Compound & Space group & Case & Method & Average distance from each atom to its closest neighbor [angstrom] & Separation of the outermost nuclei along the surface normal [angstrom] & Mean interlayer spacing ⟨d⟩ [angstrom] \\
\hline
HfTe$_{5}$ & Cmcm & two-dimensional crystal, 2 layers thick & PBE+D3(BJ) & 2.893 & 12.39 & 7.163 \\